When Ca on Al's site next to Hf on Al's site in α-Al2O3 [R-3c] (charge +2, spin 1, about C1 symmetry) is calculated with HSE06, the net spin on all the Al atoms is -0.03 electrons, the net spin on all the Ca atoms is 0.03 electrons, the net spin on all the Hf atoms is 0.00 electrons and the net spin on all the O atoms is 2.00 electrons. We ran HSE06 on Zr on Al's site next to Zr on Al's site in wurtzite AlN [P63mc] (charge -1, spin 1/2, about Cs symmetry) and found that its net spin on all the Al atoms is 0.20 electrons, its net spin on all the N atoms is 0.26 electrons and its net spin on all the Zr atoms is 0.53 electrons.